According to DD-r2SCAN, a molybdenum-for-zirconium substitution in monoclinic zirconium(IV) oxide (net spin 0 μB at charge +2 and 1 μB at charge +1) (remark: such barriers missed their lab check, and real ones can be far lower) has a classical capture barrier from the configuration-coordinate curves (electron capture at charge +2) of 1.70 eV and a Marcus capture barrier (electron capture at charge +2) of 1.87 eV. At the rev-vdW-DF2 level, an ordered monolayer of the phosphonic acid C11H26NO3P (R-PO(OH)2 → RPO3H* + ½ H2, R = 11-aminoundecyl) on bare Ru(0001) (3.97 molecules per nm², 1 per cell) (remark: this kind of calculation missed its lab check) shows a monolayer thickness (from the uncoated surface's top atom to the molecules', not counting H) of 13.6 Å.